When Fe2CoPt3Ni2 [Fmm2] is calculated with DFT (PBEsol), the ρ_calc is 14.36 g/cm³, the mean nearest-neighbour distance is 2.567 Å, the lattice parameter a is 5.290 Å, the unit cell dimension b is 8.364 Å, the c-axis lattice parameter is 9.128 Å and the average nearest-neighbor distance around Pt (CN = 12) is 2.616 Å.

When ordered GaAlSi₀.₇₅Ge₀.₂₅O₅ [P1] is calculated with DFT (PBE), the ρ_calc is 3.795 g/cm³, the mean nearest-neighbour distance is 1.744 Å, the lattice parameter a is 5.732 Å, the unit cell dimension b is 8.073 Å, the c-axis lattice parameter is 8.167 Å and the average nearest-neighbor distance around Ge (CN = 4) is 1.766 Å.

When MgInAl10 [C2/m] is calculated with DFT (PBE), the ρ_calc is 3.178 g/cm³, the mean nearest-neighbour distance is 2.851 Å, the lattice parameter a is 10.27 Å, the unit cell dimension b is 5.885 Å, the c-axis lattice parameter is 8.708 Å and the ∠(a, c) of the conventional cell is 125.7 deg.

When ordered Sn₀.₅Ge₀.₅F₂ [C222₁] is calculated with DFT (PBE), the ρ_calc is 3.835 g/cm³, the mean nearest-neighbour distance is 2.007 Å, the lattice parameter a is 7.216 Å, the unit cell dimension b is 7.584 Å, the c-axis lattice parameter is 8.460 Å and the average nearest-neighbor distance around Sn (CN = 4) is 2.264 Å.

We ran DFT (PBE) on Mn3VFe4Co4Si4 [P-43m] and found that its ρ_calc is 7.389 g/cm³, its mean nearest-neighbour distance is 2.414 Å, its lattice parameter a is 5.614 Å, its average nearest-neighbor distance around V (CN = 8) is 2.417 Å and its average nearest-neighbor distance around Mn (CN = 8) is 2.435 Å.

When LaAlO3 (R-3c) is measured, the density is 6.51 g/cm³ (rhombohedral perovskite) and a = 3.791 Å (rhombohedral perovskite, pseudocubic cell). When rhombohedral lanthanum aluminate is calculated with DFT (PBEsol), the ρ_calc is 6.583 g/cm³, the mean nearest-neighbour distance is 2.016 Å, the lattice parameter a is 5.353 Å, the c-axis lattice parameter is 13.05 Å and the average nearest-neighbor distance around La (CN = 3) is 2.482 Å.

When ordered Mg₀.₆Hg₀.₄S₀.₄Te₀.₆ [Cm] is calculated with DFT-LDA, the ρ_calc is 5.398 g/cm³, the mean nearest-neighbour distance is 2.574 Å, the lattice parameter a is 22.69 Å, the unit cell dimension b is 4.340 Å, the c-axis lattice parameter is 5.961 Å and the ∠(a, c) of the conventional cell is 105.1 deg.

We ran DFT (PBE) on ordered Ge₀.₅Si₀.₅N [I4̄2d] and found that its ρ_calc is 4.329 g/cm³, its mean nearest-neighbour distance is 1.915 Å, its lattice parameter a is 5.075 Å, its c-axis lattice parameter is 7.670 Å and its average nearest-neighbor distance around Ge (CN = 4) is 2.405 Å.

When Ba₄Pd₈PN₃Sb₄ [I4mm] is calculated with DFT (PBEsol), the ρ_calc is 7.715 g/cm³, the mean nearest-neighbour distance is 2.487 Å, the lattice parameter a is 7.724 Å, the c-axis lattice parameter is 14.15 Å, the average nearest-neighbor distance around P (CN = 5) is 2.531 Å and the average nearest-neighbor distance around N (CN = 5) is 2.471 Å.

We ran r2SCAN meta-GGA on Zn₂CdHg₃Te₆ [Cm] and found that its ρ_calc is 6.751 g/cm³, its mean nearest-neighbour distance is 2.731 Å, its lattice parameter a is 7.829 Å, its unit cell dimension b is 13.56 Å, its c-axis lattice parameter is 7.460 Å and its ∠(a, c) of the conventional cell is 90.02 deg.

We ran DFT (PBE) on CaMgF₄ [I4₁md] and found that its ρ_calc is 2.812 g/cm³, its mean nearest-neighbour distance is 2.052 Å, its lattice parameter a is 7.036 Å, its c-axis lattice parameter is 6.697 Å, its average nearest-neighbor distance around Mg (CN = 6) is 2.065 Å and its average nearest-neighbor distance around Ca (CN = 6) is 2.255 Å.

When Bi₂Sb₂PO₄Cl [Cm] is calculated with DFT (PBE), the ρ_calc is 6.975 g/cm³, the mean nearest-neighbour distance is 2.308 Å, the lattice parameter a is 12.61 Å, the unit cell dimension b is 3.790 Å, the c-axis lattice parameter is 8.090 Å and the ∠(a, c) of the conventional cell is 102.7 deg.